Computed values

r2SCAN run on Mo [#229], Ti_Mo-O_i pair, 108-site supercell, pair separation 1.87 Å, 4 common host neighbors, O coordinated by 5 Mo finished: change in relaxation volume upon pair formation = -1.0 Å3, largest shift in position of any host atom = 0.31 Å, net Bader charge of titanium = 1.25 e, shortest titanium-molybdenum distance = 2.61 Å, offset Δr(Ti) from the lattice site = 0.35 Å, net Bader charge of oxygen = -1.29 e
PBE0-D3(BJ)//ωB97X-D3(BJ) run on the gas-phase dissociative electron attachment e⁻ + GaMeI → GaI⁻ + CH3 (remark: not checked against measurements) finished: thermodynamic threshold energy at 0 K = 0.43 eV
ωB97X-D3(BJ) run on gaseous InBr3(SMe2)⁺, doublet, in loosely held pieces, cation of: tribromo(dimethyl sulfide)indium (remark: DFT may falsely share the charge between the ion's pieces) finished: minimum interatomic separation between In and Br = 2.378 Å, In–S distance = 3.997 Å
r2SCAN+rVV10 run on Gd- and F-doped o-ZrO2 (Pca2₁), Gd on 6.25% of cation sites and F on 3.12% of anion sites, no applied stress, one quasirandom Zr30Gd2O62F2 supercell, single-domain homogeneous reversal by way of the T phase (P4_2/nmc) finished: mean anion displacement relative to the cations = 0.559 Å, effective charge per anion over the polarization reversal path = -1.90 e
r2SCAN + Boltzmann transport run on RhSi(010), MnP structure type, smooth bare surface, slab cell with in-plane area A = 142 Å^2 (remark: this method missed its lab check on pure metals) finished: 1 - p (0 for a specular surface) = 0.730, Δρ·d per surface, thick-film limit, averaged over current directions = 145.47 μΩ cm nm, surface-scattering contribution to the resistivity–thickness product per surface, thick-film limit, current along [100] = 242.10 μΩ cm nm, surface-scattering contribution to the resistivity–thickness product per surface, thick-film limit, current along [001] = 48.88 μΩ cm nm, fraction of drift momentum lost in electron scattering, 1 - p, before relaxation (0 if specular) = 0.814, thickness-normalized surface resistivity contribution, Δρ·t per surface, thick film, hypothetical perfectly diffuse surface = 199.16 μΩ cm nm
RPBE on r2SCAN+rVV10 geometries run on one Li atom on free-standing graphene with a four-atom hole (one C and its three neighbours) whose 6 rim atoms each carry one H (remark: the same calculation in r2SCAN+rVV10 missed its lab check) finished: depth of the deepest binding site below the free-atom energy (positive if bound) = 1.73 eV, ΔETS for atom permeation, referenced to the gas-phase atom = -1.17 eV, relative energy of the deepest site (zero: adatom on pristine sheet) = -0.70 eV, transition-state energy for passing through the sheet, relative to an adatom on the pristine sheet = -0.14 eV
HSE06 run on wurtzite GaN [P63mc], Fe on Ga's site next to interstitial H, charge +1, spin 5/2, about C3v symmetry, nucleus: Ga with 4 N at 1.94 to 1.95 Å, 3.32 Å from the atom with the most spin, mean of 6 alike (remark: the isotropic part lacks core polarization) finished: isotropic hyperfine parameter a(⁶⁹Ga) = 8.30 MHz, axial hyperfine coupling constant b of ⁶⁹Ga (with A∥ = a + 2b) = 1.31 MHz
r2SCAN run on TaN [#187], WC structure, under uniaxial compressive stress along [0001] (remark: past the first instability in r2SCAN) finished: compressive load per unit instantaneous area at 22% axial shortening = 310.5 GPa, compressive load per unit instantaneous area at 24% axial shortening = 350.1 GPa, compressive load per unit instantaneous area at 25% axial shortening = 356.1 GPa, compressive load per unit instantaneous area at 25.5% axial shortening = 352.2 GPa, compressive load per unit instantaneous area at 26% axial shortening = 327.1 GPa
r2SCAN + Boltzmann transport with a constant mean free path run on CaPtAs [I41md], r2SCAN structure (remark: not checked against measurements) finished: transverse orbital magnetoresistance Δρ/ρ at Bλ = 100 T nm (averaged over three axes) = 3.9 %, transverse orbital magnetoresistance Δρ/ρ at Bλ = 1000 T nm (averaged over three axes) = 82 %, orbital Δρ/ρ (B ∥ I, three-axis average, Bℓ = 100 T nm) = 1.3 %, orbital Δρ/ρ (B ∥ I, three-axis average, Bℓ = 1000 T nm) = 14 %
transition-state theory on r2SCAN+rVV10 run on one adsorbed C atom on the bare (100) surface of MgO (remark: this method missed its lab check on barriers; assumes that the spin changes freely along the path) finished: hop frequency per pathway in the easiest direction at 25 °C = 6.3e-14 s⁻¹, hop frequency per pathway in the easiest direction at 100 °C = 8.9e-09 s⁻¹, hop frequency per pathway in the easiest direction at 250 °C = 0.0066 s⁻¹, hop frequency per pathway in the easiest direction at 400 °C = 12 s⁻¹
HISS run on near-interface V_N, Si3N4 on the polar faces of GaN, 6.0 Å deep in GaN from interface 2, the N-polar (000-1) face of GaN in contact with Si3N4, 4-fold Ga coordinated (remark: one site in one model; shallow levels aren't counted) finished: equilibrium charge state with EF = E_VBM of GaN = 3 e, charge state with the lowest formation energy for EF at the CBM of GaN = -1 e
r2SCAN+rVV10 run on α-cristobalite SiO2(101) surface with 4.9 single silanols/nm², etch step (*O)3Zr(OH) + HCl(g) → (*O)3ZrCl + H2O(g) (HCl replacing OH; Zr in place of the reacting Si atom), 1.63 nm² slab model (remark: the saddle covers only a later part of the step; the saddle may be that of another motion) finished: outward dipole moment of the cell at the TS relative to the unreacted surface = 0.08 e Å
r2SCAN+rVV10 run on free-standing (010) slab of monoclinic (P21/c) HfO2 with 6 cation layers, surface peroxide formed by adding 2 O to each face of the 26 Å² cell (remark: not checked against measurements) finished: separation of cation layers 1 and 2 (layer 1 outermost, mean of the two faces) = 2.347 Å, separation of cation layers 2 and 3 (layer 1 outermost, mean of the two faces) = 2.634 Å, separation of cation layers 3 and 4 (layer 1 outermost, mean of the two faces) = 2.572 Å
r2SCAN run on an extra Be atom in amorphous InGaZnO4, charge +2, mean over cells (remark: a learned potential made the glass) finished: q_Bader(Be) at the starting point of migration = 1.76 e, net spin moment at the initial site of the migration path = 0 Bohr magnetons, shortest interatomic distance to Be in the initial state of migration = 1.63 Å, network deformation energy of the glass in the initial configuration of the diffusion hop = 3.56 eV
PBEsol ΔSCF on r2SCAN+rVV10 geometries run on clean Ir(111), I atom (in I2Ti; bonded to Ti, and to Ir of the surface; one of 2 alike) of reacted TiI4 (split into I2Ti (on Ir) and 2 × I (on Ir)), surface coverage 0.98 nm⁻² (remark: its lab check passed, but had no case like this; other products may be lower) finished: I 3d5/2 BE (vs. EF, one-point calibration to experiment) = 619.54 eV
r2SCAN+rVV10 run on bare Si(001)-2×1, band of the Si-H stretch of SiH bonded to three Si (one mode per cell) at the reacting site after the step SnH4(g) → SnH3* + H* (at the two atoms of one dimer (bare Si and bare Si)), A_cell = 2.4 nm² (remark: the product may have lower forms) finished: bond length averaged over the stretching bonds = 1.492 Å, axial component of the bond's Cartesian interatomic force constant = 16.2 eV/Å²
RPBE run on rock salt TiN, nickel replacing titanium (Ni_Ti) (remark: not checked against measurements) finished: P_min, lowest principal value of the elastic dipole tensor Pij (P > 0 for expansion) = 1.0 eV, middle principal value of the elastic dipole tensor Pij (positive = expands the crystal) = 1.0 eV, largest principal value of the elastic dipole tensor (positive for lattice expansion) = 4.0 eV
HSE06 run on β-Si3N4 [#176], phosphorus–vacancy complex (P_Si–V_N), charge -1, spin 1/2, on the N site with 3 Si at a mean 1.74 Å, about C1 symmetry, nucleus: Si with 4 N at 1.71 to 1.74 Å, 3.03 Å from the atom with the most spin (remark: this charge is never the stable one; the isotropic part lacks core polarization) finished: Si-29 contact hyperfine constant = -29.5 MHz, b(²⁹Si) (A∥ = a + 2b) = -1.87 MHz
ωB97M-V//ωB97X-D3(BJ) run on gaseous BMeI2, name: diiodo(methyl)borane (remark: not checked against measurements) finished: adiabatic IE with rearrangement upon ionization = 9.09 eV, vertical EA = 0.25 eV, adiabatic electron affinity Eea = 0.69 eV, vertical detachment energy of the anion = 1.54 eV
r2SCAN run on OsAl [#221], F bound to the Al vacancy, F adjacent to 2 Al, after one Os hops from its regular site into the Al vacancy finished: shortest fluorine-aluminum distance = 1.93 Å, F offset from the closest perfect-lattice Os position (a vacancy) = 0.95 Å
ωB97M-V//ωB97X-D3(BJ) run on gas-phase DEA reaction IrH(CO)3 + e⁻ → Ir(CO)3⁻ + H (remark: not checked against measurements) finished: thermodynamic threshold energy at 0 K = 0.98 eV
CCSD(T)//ωB97X-D3(BJ) run on gas-phase DEA reaction SiH3Cl + e⁻ → SiH2Cl + H⁻ (remark: not checked against measurements) finished: thermodynamic threshold energy at 0 K = 3.18 eV
binary-encounter-Bethe (BEB) theory on Hartree-Fock orbitals with an ωB97M-V threshold run on gaseous Si(OH)(OtBu)3, name: tris(tert-butoxy)(hydroxy)silane (remark: not checked against measurements) finished: σ_max (total electron-impact ionization) = 38.8 Å², peak position of the electron-impact ionization cross section = 82 eV
PBEsol run on 2H-WS2 [P63/mmc], C on S's site next to interstitial H, 2H polytype, at the measured lattice, charge -1, C3v symmetry, local vibrational mode: the 3rd highest of 4 finished: harmonic frequency = 638 cm-1
r2SCAN with semicore states run on amorphous InGaZnO4 cooled from the melt at 270 K/ps, Zn atom (bonded to 4 O at 1.92 to 2.09 Å), no defects, quench #2 (remark: such values missed their lab check; a learned potential made the glass; the sign means little, as η is near 1) finished: ⁶⁷Zn quadrupolar coupling constant C_Q = -24.0 MHz
r2SCAN with semicore states run on amorphous In-Ga-Zn oxide (In:Ga:Zn = 1:2:1), Ga atom (bonded to 4 O at 1.81 to 1.88 Å), defect-free, quenched sample 2 (remark: such values missed their lab check; a learned potential made the glass) finished: NQCC C_Q for Ga-71 = 18.6 MHz
r2SCAN run on Au [#225], (111) fault at 50% of the 1/6[11-2] shear displacement, supercell of reduced length (remark: not checked against measurements) finished: generalised stacking fault energy (GSFE) = 72.0 mJ/m²
HSE06-D3(BJ)//r2SCAN+rVV10 with a ωB97M-V cluster correction run on (100) surface of Si0.5Ge0.5 in the 2×1 reconstruction with one H at each end of every dimer, etch step (*Ge)2SiH2 → the surface without it + SiH2(g) (SiH2 leaving; once the site has reacted with 1 H2), central Si with r(Si–H) = 1.49, 1.49 Å and r(Si–Ge) = 2.38, 2.38 Å before reaction, scissile bond 2.38 Å, A_cell = 1.22 nm² (remark: r2SCAN+rVV10 missed its lab check on barriers; no saddle was found; one random arrangement of the alloy) finished: activation barrier = 4.44 eV
RPBE//r2SCAN+rVV10 run on otherwise clean Si(001)-(2×1) with one As substituent in the nearest equivalent top site unbonded to the site, reaction H* + H* → H2(g) (recombinative desorption) at neighbouring atoms of two dimers in one row (Si-H and Si-H), lateral cell area of 2.36 nm² (remark: not checked against measurements; a bare dimer is flat rather than buckled in some state; includes a rearrangement after desorption) finished: E_des of the gaseous product = -0.46 eV
HSE06 ΔSCF run on a-SiO2/a-InGaZnO4 stack, O atom (bonded to 1 H at 1.01 Å, 1 Ga at 1.90 Å and 1 In at 2.17 Å; bonded to the added H; 6.8 Å into the amorphous InGaZnO4 from the interface) at an O vacancy with added H (charge +3; 6.3 Å into the amorphous InGaZnO4 from the interface) in a stack (remark: atoms' shifts narrowly missed their lab check; one small model of the interface; includes a wider rearrangement of the stack; atoms move off their sites; the passivant doesn't stay bonded at the defect) finished: O 1s binding energy shift relative to the average inside the defect-free amorphous InGaZnO4 = 2.05 eV
transition-state theory on optB88-vdW//r2SCAN+rVV10 (no better than guessing on published processes) run on bare TiN(100) surface versus an amorphous Al2O3 surface with 7.2 OH per nm², initial uptake of tricarbonyl(cycloheptatriene)molybdenum after the inhibitor acetic acid (100 Pa; a layer with a one-molecule gap in each cell wherever it stays), precursor partial pressure 10 Pa (remark: r2SCAN+rVV10 missed its lab check on sticking probabilities; first steps on ideal surfaces, not a film's selectivity; one patch of a glass that a learned potential made; the limits are for a further step that takes 1 s or no time; the slab has a lower form; this approach missed its lab check on selectivity; uptake on Al2O3 is rough; uptake on TiN(100) is rough) finished: lower end of the estimated range of log10 of the TiN(100) versus Al2O3 uptake-rate ratio at 150 °C = 0.1, lower end of the estimated range of log10 of the TiN(100) versus Al2O3 uptake-rate ratio at 250 °C = -2.4, lower end of the estimated range of log10 of the TiN(100) versus Al2O3 uptake-rate ratio at 350 °C = -3.7, upper limit of the base-10 logarithm of the uptake rate on TiN(100) relative to Al2O3 at 150 °C = 11.5, upper limit of the base-10 logarithm of the uptake rate on TiN(100) relative to Al2O3 at 250 °C = 9.1, upper limit of the base-10 logarithm of the uptake rate on TiN(100) relative to Al2O3 at 350 °C = 7.5
RPBE//r2SCAN+rVV10 run on rearranged clean β-Ga2O3(010) following O → 2 Br substitution at 0.7 sites/nm², reaction O(surface) + 2 HBr(g) → 2 Br(surface) + H2O(g), A = 1.37 nm² per surface cell (remark: not checked against measurements; a rebuilt layer, which a real surface needn't reach) finished: mean reaction energy between zero coverage and this coverage = -2.39 eV